DFT results

Compound  Space group  Method  net magnetization [μB/atom]
Al₄Te₃S  #186  r2SCAN+rVV10  0.00
SrBiO₃  #14  r2SCAN meta-GGA  0.00